Computed values

## H3PO4-induced splitting of Al(OH)2(H2O)-OAl(OH)2(H2O) (Al2O3 model cluster) at its Al–O bond under aqueous conditions, 3 additional explicit H₂O, etchant at 1 mol L⁻¹, path starting with binding of the new group at the metal center
ωB97M-V/SMD//B3LYP-D4 results
remark: this method missed its lab check; includes the metal's uptake of water; the metal may hold too few waters; forms with a further bridge, which can be much lower, were left out
ΔG of the reactant complex vs. separated reactants (25 °C): -14.5 kJ/mol
Gibbs free energy of the first transition state (Al-O bond formation) relative to the separated reactants at 25 °C: 10.1 kJ/mol
Gibbs free energy of the intermediate (bond intact, new non-water ligand on the metal) relative to the separated reactants at 25 °C: -60.3 kJ/mol
G(TS2) − G(separated reactants) for the Al–O bond-breaking step at 25 °C: -8.6 kJ/mol
ΔGPC relative to isolated reactants (T = 25 °C): -33.2 kJ/mol

## 1,3-dimethylimidazol-2-ylidene adsorbed on W(110), with half a layer of O in threefold hollows (2×1), coverage 0.88 × 10¹⁴ cm⁻², molecular state
rev-vdW-DF2 results
shortest bond from adsorbate C to surface W: 2.30 angstrom

## Sr-doped rocksalt ZnO with 4.17% of the cation sites substituted, 0 GPa, Zn46Sr2O48 quasirandom supercell, single configuration
r2SCAN+rVV10 results
remark: not checked against measurements
unit-cell parameter a: 4.296 angstrom

## CH2NC surface species on NiSi(010) with Ni and Si in the outermost layer (axis lengths b < a < c)
optB88-vdW//rev-vdW-DF2 results
remark: the same calculation in rev-vdW-DF2 missed its lab check
ΔEf (vs. CH4(g), NH3(g), H2(g)): 2.66 eV

## gas-phase reaction Si(NMe2)3(OAc) → Si(NMe2)3 + OAc
PBE0-D3(BJ) results
smallest Si-O interatomic distance to the leaving ligand in the reactant: 1.702 angstrom
longest Si-O(leaving ligand) distance in the reactant geometry: 3.050 angstrom
total Mayer-Wiberg bond order to the leaving ligand: 0.62
reciprocal of the compliance constant of the bond that breaks: 309 N/m
QTAIM charge of the leaving ligand in the reactant: -0.86 e
De to unrelaxed fragments: 529 kJ/mol

## aqueous cleavage of the In-O bond of In(OH)2(H2O)-OZn(OH)(H2O)2 (a cluster model of an oxide of In, Ga, Zn or Sn, such as IGZO or ITO) by acid hydrolysis with H3O⁺, with 3 extra water molecules treated explicitly, 1 mol L⁻¹ etchant, via hydrolysis
LC-ωPBE-D3(BJ)/SMD//B3LYP-D4 results
remark: this method missed its lab check; includes the metal's uptake of water; the metal may hold too few waters; forms with a further bridge, which can be much lower, were left out
ΔG of the reactant complex vs. separated reactants (25 °C): -43.4 kJ/mol
Gibbs energy of the activated complex for indium–oxygen bond rupture minus that of the isolated reactants at 25 °C: 5.7 kJ/mol
ΔGPC relative to isolated reactants (T = 25 °C): -20.3 kJ/mol

## CHCHCHCHCHCH2CHC_ads → CHCHCHCHCHCHCHC_ads + H_ads on aluminum-terminated theta-phase CuAl2(001)
harmonic transition-state theory on RPBE//rev-vdW-DF2 results
log10 of the forward rate constant in s⁻¹ at 200 °C: 3.9
log10 of the forward rate constant in s⁻¹ at 300 °C: 5.6
log10 of the forward rate constant in s⁻¹ at 400 °C: 6.8
log10(k_rev/s⁻¹) at 300 °C, per site at unit coverages: 5.5

## gas-phase reaction CuCp(PH3) → CuCp + PH3
a collision-limit estimate on PBE0-D3(BJ) results
remark: not checked against measurements
log10 k∞ (s⁻¹), upper bound, 200 °C: -1.9
log10 k∞ (s⁻¹), upper bound, 300 °C: 1.5
log10 k∞ (s⁻¹), upper bound, 400 °C: 4.0

## diamond-cubic Ge, Re_Ge defect, total magnetic moment 1 μB for q = 0 and 0 μB for q = -1
DD-r2SCAN + one-dimensional multiphonon theory with HSE06 coupling results
remark: from an extrapolated curve; other routes probably dominate; such values missed their lab check badly, and real capture can be far faster
hole capture cross-section σp at room temperature via direct multiphonon emission, defect charge q = -1 before capture: 4.2e-19 cm²

## gas-phase reaction GeMe2(OMe)2 → GeMe2(OMe) + OMe
a collision-limit estimate on ωB97M-V//PBE0-D3(BJ) results
remark: not checked against measurements
log10 k∞ (s⁻¹), upper bound, 200 °C: -23.3
log10 k∞ (s⁻¹), upper bound, 300 °C: -15.9
log10 k∞ (s⁻¹), upper bound, 400 °C: -10.6

## gaseous RuO3F, name: fluorotrioxoruthenium
ωB97M-V without VV10//ωB97X-D3(BJ) results
net dipole moment: 0.91 D

## wurtzite GaN with Al replacing Ga at the 180° domain wall on (21-30), IDB* structure, kink-kink separation 2.5 cells, kink-mediated wall motion using the existing kinks, defect charge state q = 0, areal density 1/(87 Å²) on the wall
HSE06 on r2SCAN+rVV10 geometries results
remark: not checked against measurements
migration barrier for the domain-wall step through the defect, easier direction: 1.266 eV
energy barrier for the domain wall to step through the defect in the harder direction: 1.266 eV
highest overall energy barrier for domain-wall motion past the defect in the easier direction: 1.266 eV
overall DW propagation barrier across the defect site (harder direction): 1.266 eV
domain-wall motion barrier without the defect, for the same wall area: 1.137 eV

## HfF4(100) facet, reaction HfBr3* + F* + HBr(g) → HfBr4* + HF(g) at a top Hf atom (originally bonded to 6 F), surface unit cell of 1.52 nm²
HSE06-D3(BJ)//r2SCAN+rVV10 results
remark: not checked against measurements; a state may be metastable
reaction energy of ligand uptake: 0.82 eV

## non-crystalline In-Zn oxide of metal composition In:Zn = 1:2, O atom (bonded to 2 In and 2 Zn; 4.00 Å from the defect) at interstitial H (charge -1; as H on metal; nearest metals In at 1.9 Å, In at 1.9 Å, In at 3.1 Å, Zn at 3.1 Å and Zn at 3.2 Å)
r2SCAN results
remark: not checked against measurements; a learned potential made the glass; usually not the lowest form at this charge; without the cell's charged background, about 0.2 eV higher per unit of positive charge; with the core hole its sign may differ
O 1s XPS binding energy shift (initial-state approximation) referenced to the mean of all O sites in the defect-free film: 0.08 eV
O 1s binding energy shift in the initial-state approximation, relative to the same atom without the defect: -0.28 eV

## Ba-substituted polar orthorhombic HfO2 with Ba on 6.25% of cation sites and 3.12% of the O sites vacant to compensate it, (001) layer strained biaxially by +2%, random alloy modelled by a single Hf30Ba2O62 SQS, no domain walls, long axis as 1 and polarization direction as 3, fluorite taken as the nonpolar reference
r2SCAN results
remark: not checked against measurements
piezoelectric tensor component e33: -2.21 C/m²
piezoelectric tensor component e31: -3.87 C/m²
piezoelectric tensor component e32: -2.64 C/m²
piezoelectric tensor component e15: -1.03 C/m²
piezoelectric tensor component e24: -0.03 C/m²

## a-InGaZnO4 model prepared by cooling at 270 K/ps, In atom (neighbours O at 2.06, 2.11, 2.11, 2.17 and 2.20 Å; H at 2.06 Å; nearest metal Zn at 3.17 Å; 2.06 Å from the defect) at interstitial H (charge 0; as H on metal; nearest metals Zn at 1.7 Å, In at 2.1 Å, Ga at 2.7 Å, Zn at 2.8 Å and Ga at 3.0 Å)
r2SCAN results
remark: a learned potential made the glass; the structure isn't a minimum in HSE06; this form is never the stable one in HSE06
s-like net spin within the atom's PAW radius: -0.008 electrons
p-projected spin density integrated over the atomic PAW sphere: -0.002 electrons
nd↑ − nd↓ in the atom's PAW sphere: 0.019 electrons